We ran r²SCAN+rVV10 on the (20-1) surface of K2BaTe2 (C2/m, #12) and found that its surface energy γ is 0.19 J/m².